r²SCAN gives cesium uranate (Cs2UO4) in I4/mmm, no. 139 a Pugh's ductility index (B/G) of 1.93, a speed of sound (longitudinal) of 3.50 km/s, a transverse acoustic velocity of 1.94 km/s, an average sound velocity of 2.16 km/s, a Debye characteristic temperature of 234 K and a minimum lattice thermal conductivity κ_min of 0.54 W m⁻¹ K⁻¹.
r²SCAN gives Ag2CuSbS4 in I-42m a Pugh's ductility index (B/G) of 3.47, a speed of sound (longitudinal) of 4.16 km/s, a transverse acoustic velocity of 1.90 km/s, an average sound velocity of 2.14 km/s, a Debye characteristic temperature of 226 K and a minimum lattice thermal conductivity κ_min of 0.56 W m⁻¹ K⁻¹.
r²SCAN predicts that Nb5VMo4 in P4/mmm (remark: metallic, and in good metals electrons carry most of the heat) has a Pugh's ductility index (B/G) of 3.02, a speed of sound (longitudinal) of 5.60 km/s, a transverse acoustic velocity of 2.68 km/s, an average sound velocity of 3.02 km/s, a Debye characteristic temperature of 352 K and a minimum lattice thermal conductivity κ_min of 0.94 W m⁻¹ K⁻¹.
r²SCAN+rVV10 predicts that AgSn2TeSe3 in R-3m (remark: metallic, and in good metals electrons carry most of the heat) has a Pugh's ductility index (B/G) of 6.30, a speed of sound (longitudinal) of 3.20 km/s, a transverse acoustic velocity of 1.16 km/s, an average sound velocity of 1.32 km/s, a Debye characteristic temperature of 130 K and a minimum lattice thermal conductivity κ_min of 0.34 W m⁻¹ K⁻¹.